Computed values

[r2SCAN+rVV10] Mg₃SeS₂ (Cc, monoclinic): bulk modulus = 57 GPa
[r2SCAN] Mg2Cd3Se5 (I-4m2): bulk modulus = 51 GPa
[r2SCAN+rVV10] La₂SnS₅ (Pbam, orthorhombic): bulk modulus = 82 GPa
[r2SCAN+U] CuGaTeO₆ (P4₂nm, tetragonal): bulk modulus = 202 GPa